Computed values

non-crystalline In–Ga–Zn oxide with [In]:[Ga]:[Zn] = 2:1:2, In atom (bonded to 6 O; to 5 O without the defect; 2.64 Å from the defect) at interstitial H (charge +1; as a hydroxyl; nearest metals Zn at 2.4 Å, Zn at 2.5 Å, Zn at 2.5 Å, In at 2.6 Å and In at 3.0 Å) | LAK on r2SCAN geometries (remark: such values missed their lab check, which had only other elements; a learned potential made the glass; includes a lasting rearrangement of the glass) | ¹¹⁵In NQCC (C_Q): -201 MHz
amorphous In-Ga-Zn oxide (In:Ga:Zn = 3:2:1), In atom (bonded to 5 O; 3.04 Å from the defect) at interstitial H (charge +1; as a hydroxyl; nearest metals Zn at 2.3 Å, Ga at 2.4 Å, In at 2.6 Å, Ga at 3.0 Å and In at 3.0 Å) | r²SCAN (remark: such values missed their lab check, which had only other elements; a learned potential made the glass) | ¹¹⁵In NQCC (C_Q): -263 MHz | asymmetry parameter η of the electric field gradient tensor: 0.70
non-crystalline In–Ga–Zn oxide with [In]:[Ga]:[Zn] = 5:1:3, In atom (with a share of the trapped electrons; neighbours O at 2.12, 2.14 and 2.16 Å; nearest metal Zn at 2.54 Å; 2.86 Å from the defect) at interstitial H (charge -1; as a hydroxyl; nearest metals Zn at 2.3 Å, In at 2.6 Å, Ga at 2.8 Å, In at 2.9 Å and Zn at 3.0 Å) | LAK on r2SCAN geometries (remark: such values missed their lab check, which had only other elements; a learned potential made the glass; it may ionize in a larger cell; metals trap two of the electrons, and in HSE06 such forms are almost never as stable as charge +1) | ¹¹⁵In NQCC (C_Q): 319 MHz | asymmetry parameter η of the electric field gradient tensor: 0.76
amorphous In-Ga-Zn oxide (In:Ga:Zn = 2:1:3), In atom (bonded to 6 O; 2.82 Å from the defect) at interstitial H (charge -1; as a hydroxyl; nearest metals Zn at 2.3 Å, In at 2.5 Å, Zn at 2.6 Å, In at 2.8 Å and In at 2.8 Å) | r²SCAN (remark: such values missed their lab check, which had only other elements; a learned potential made the glass; it may ionize in a larger cell; metals trap two of the electrons, and in HSE06 such forms are almost never as stable as charge +1) | ¹¹⁵In NQCC (C_Q): 214 MHz | asymmetry parameter η of the electric field gradient tensor: 0.26
amorphous In-Ga-Zn oxide (In:Ga:Zn = 3:1:1), In atom (bonded to 5 O; 2.76 Å from the defect) at an O vacancy holding one H (charge +1; as H on metal; the missing O was bonded to 1 In and 2 Ga; nearest metals Ga at 1.9 Å, Ga at 2.2 Å, In at 2.8 Å, In at 3.4 Å and In at 3.5 Å) | HSE06 on r2SCAN geometries (remark: such values missed their lab check, which had only other elements; a learned potential made the glass) | ¹¹⁵In NQCC (C_Q): 303 MHz
amorphous In-Zn oxide (In:Zn = 1:1), In atom (bonded to 5 O and 1 H; to 5 O without the defect; 1.93 Å from the defect) at an O vacancy holding two H (charge 0; as two H on metals; the missing O was bonded to 3 In; nearest metals In at 1.9 Å, In at 2.3 Å, In at 2.4 Å, Zn at 3.2 Å and Zn at 3.3 Å) | HSE06 on r2SCAN geometries (remark: such values missed their lab check, which had only other elements; a learned potential made the glass; includes a lasting rearrangement of the glass) | ¹¹⁵In NQCC (C_Q): 230 MHz
amorphous In-Ga-Zn oxide (In:Ga:Zn = 2:3:1), In atom (bonded to 6 O at 2.10 to 2.47 Å), defect-free, quenched sample 8 | LAK on r2SCAN geometries (remark: such values missed their lab check, which had only other elements; a learned potential made the glass) | ¹¹⁵In NQCC (C_Q): 224 MHz
non-crystalline In–Ga–Zn oxide with [In]:[Ga]:[Zn] = 4:1:1, In atom (with a share of the trapped electrons; neighbours O at 2.07, 2.22, 2.26 and 2.28 Å; nearest metal In at 2.83 Å; 1.9 Å from the defect) at an O vacancy holding one H (charge -1; as H on metal; the missing O was bonded to 3 In and 1 Zn; nearest metals In at 1.9 Å, Zn at 2.2 Å, In at 2.3 Å, In at 2.5 Å and Ga at 3.2 Å) | HSE06 on r2SCAN geometries (remark: such values missed their lab check, which had only other elements; a learned potential made the glass; it may ionize in a larger cell; metals trap two of the electrons, and in HSE06 such forms are almost never as stable as charge +1) | ¹¹⁵In NQCC (C_Q): -372 MHz | asymmetry parameter η of the electric field gradient tensor: 0.48
amorphous In-Zn oxide (In:Zn = 1:2), In atom (bonded to 4 O and 1 H; to 5 O without the defect; 1.95 Å from the defect) at an O vacancy holding two H (charge +2; as one H on metal and a hydroxyl; the missing O was bonded to 2 In and 2 Zn; nearest metals Zn at 1.9 Å, In at 2.4 Å, Zn at 2.7 Å, In at 2.7 Å and Zn at 3.1 Å) | LAK on r2SCAN geometries (remark: such values missed their lab check, which had only other elements; a learned potential made the glass) | ¹¹⁵In NQCC (C_Q): 263 MHz
amorphous InGaZnO4, In atom (bonded to 6 O; to 5 O without the defect; 2.73 Å from the defect) at interstitial H (charge +1; as a hydroxyl; nearest metals Ga at 2.6 Å, In at 2.7 Å, In at 2.7 Å, Ga at 3.0 Å and Zn at 3.4 Å) | LAK on r2SCAN geometries (remark: such values missed their lab check, which had only other elements; a learned potential made the glass; includes a lasting rearrangement of the glass) | ¹¹⁵In NQCC (C_Q): -280 MHz
amorphous In-Zn-O with In:Zn = 5:1, In atom (bonded to 5 O; 3.18 Å from the defect) at an O vacancy holding one H (charge -1; as H on metal; the missing O was bonded to 3 In; nearest metals In at 1.7 Å, In at 1.9 Å, In at 2.3 Å, Zn at 3.0 Å and In at 3.8 Å) | LAK on r2SCAN geometries (remark: such values missed their lab check, which had only other elements; a learned potential made the glass; it may ionize in a larger cell; metals trap two of the electrons, and in HSE06 such forms are almost never as stable as charge +1) | ¹¹⁵In NQCC (C_Q): 235 MHz
non-crystalline In–Ga–Zn oxide with [In]:[Ga]:[Zn] = 10:1:1, In atom (bonded to 6 O at 2.10 to 2.36 Å), defect-free quenched configuration #6 | r2SCAN with semicore states (remark: such values missed their lab check, which had only other elements; a learned potential made the glass) | ¹¹⁵In NQCC (C_Q): 187 MHz
amorphous In-Ga-O with In:Ga = 1:2, In atom (bonded to 6 O; 3.36 Å from the defect) at interstitial H (charge +1; as a hydroxyl; nearest metals Ga at 2.4 Å, Ga at 2.4 Å, Ga at 3.0 Å, Ga at 3.1 Å and In at 3.4 Å) | HSE06 on r2SCAN geometries (remark: such values missed their lab check, which had only other elements; a learned potential made the glass) | ¹¹⁵In NQCC (C_Q): 201 MHz
amorphous In-Ga-O with In:Ga = 2:1, In atom (bonded to 5 O at 2.05 to 2.21 Å), defect-free quenched configuration #7 | r2SCAN with semicore states (remark: such values missed their lab check, which had only other elements; a learned potential made the glass) | ¹¹⁵In NQCC (C_Q): 196 MHz
amorphous In-Zn-O with In:Zn = 2:1, In atom (bonded to 6 O at 2.04 to 2.37 Å), defect-free quenched configuration #8 | LAK on r2SCAN geometries (remark: such values missed their lab check, which had only other elements; a learned potential made the glass) | ¹¹⁵In NQCC (C_Q): -297 MHz
amorphous In-Ga-Zn oxide (In:Ga:Zn = 5:1:6), In atom (bonded to 6 O at 2.08 to 2.38 Å), defect-free, quenched sample 5 | LAK on r2SCAN geometries (remark: such values missed their lab check, which had only other elements; a learned potential made the glass) | ¹¹⁵In NQCC (C_Q): 173 MHz
amorphous In2O3, In atom (bonded to 6 O; 2.68 Å from the defect) at interstitial H (charge +1; as a hydroxyl; nearest metals In at 2.6 Å, In at 2.6 Å, In at 2.6 Å, In at 2.7 Å and In at 2.8 Å) | LAK on r2SCAN geometries (remark: such values missed their lab check, which had only other elements; a learned potential made the glass) | ¹¹⁵In NQCC (C_Q): -253 MHz
amorphous In-Ga-Zn oxide (In:Ga:Zn = 3:1:2), In atom (bonded to 6 O; 3.84 Å from the defect) at an O vacancy holding two H (charge +2; as one H on metal and a hydroxyl; the missing O was bonded to 1 In and 2 Zn; nearest metals Zn at 1.9 Å, Zn at 2.0 Å, In at 2.1 Å, In at 3.3 Å and Ga at 3.4 Å) | LAK on r2SCAN geometries (remark: such values missed their lab check, which had only other elements; a learned potential made the glass) | ¹¹⁵In NQCC (C_Q): -181 MHz
non-crystalline In–Ga–Zn oxide with [In]:[Ga]:[Zn] = 1:3:6, In atom (bonded to 5 O at 2.12 to 2.23 Å), defect-free quenched configuration #6 | r2SCAN with semicore states (remark: such values missed their lab check, which had only other elements; a learned potential made the glass) | ¹¹⁵In NQCC (C_Q): 227 MHz
amorphous In-Zn-O with In:Zn = 1:3, In atom (bonded to 6 O; to 5 O without the defect; 3.40 Å from the defect) at an O vacancy (charge +2; the missing O was bonded to 4 Zn; nearest metals Zn at 1.5 Å, Zn at 1.9 Å, Zn at 2.8 Å, Zn at 2.9 Å and Zn at 3.0 Å) | LAK on r2SCAN geometries (remark: such values missed their lab check, which had only other elements; a learned potential made the glass; includes a lasting rearrangement of the glass) | ¹¹⁵In NQCC (C_Q): -218 MHz
non-crystalline In–Ga–Zn oxide with [In]:[Ga]:[Zn] = 1:2:1, In atom (with a share of the trapped electrons; neighbours O at 2.17, 2.26, 2.27 and 2.43 Å; nearest metal Zn at 2.80 Å; 1.64 Å from the defect) at an O vacancy (charge 0; the missing O was bonded to 1 In and 2 Zn; nearest metals Zn at 1.6 Å, In at 1.6 Å, Zn at 1.9 Å, Ga at 3.4 Å and Ga at 3.6 Å) | HSE06 on r2SCAN geometries (remark: such values missed their lab check, which had only other elements; a learned potential made the glass) | ¹¹⁵In NQCC (C_Q): -280 MHz | asymmetry parameter η of the electric field gradient tensor: 0.82
non-crystalline In–Ga–Zn oxide with [In]:[Ga]:[Zn] = 1:4:1, In atom (bonded to 5 O; 3.96 Å from the defect) at an O vacancy (charge +2; the missing O was bonded to 3 Ga; nearest metals Ga at 1.7 Å, Ga at 2.3 Å, Ga at 2.3 Å, Ga at 3.4 Å and Ga at 3.6 Å) | HSE06 on r2SCAN geometries (remark: such values missed their lab check, which had only other elements; a learned potential made the glass) | ¹¹⁵In NQCC (C_Q): 216 MHz
amorphous In-Ga oxide (In:Ga = 1:1), In atom (bonded to 5 O; 3.96 Å from the defect) at interstitial H (charge -1; as H on metal; nearest metals Ga at 1.7 Å, In at 1.9 Å, Ga at 2.9 Å, Ga at 3.0 Å and In at 3.5 Å) | r²SCAN (remark: such values missed their lab check, which had only other elements; a learned potential made the glass; usually not the lowest form at this charge) | ¹¹⁵In NQCC (C_Q): 289 MHz | asymmetry parameter η of the electric field gradient tensor: 0.72